We ran r²SCAN on Y₂AgSe (#63) and found that its real part of the dielectric function at 633 nm is -5.4 and its dielectric loss factor ε″ at 633 nm wavelength is 7.3. When HfCu₄ZnAl₂ (#166) is calculated with r²SCAN, the real part of the dielectric function at 633 nm is -4.1 and the dielectric loss factor ε″ at 633 nm wavelength is 18. When Y₃IrPtAl₂Sn₂ (#38) is calculated with r²SCAN, the real part of the dielectric function at 633 nm is 5.7 and the dielectric loss factor ε″ at 633 nm wavelength is 18. When Sr₂Ca₃Ga₅Si₅ (#187) is calculated with r²SCAN, the real part of the dielectric function at 633 nm is 11 and the dielectric loss factor ε″ at 633 nm wavelength is 7.5.